Simulation summary

## (100) tetragonal TaNb7 surface (I4/mmm), 11.6 Å thick
HSE results
work function φ: 4.70 eV

## (110) tetragonal MgRh2Al surface (P4/mmm), 10.6 Å thick
r²SCAN+SOC results
work function φ: 4.44 eV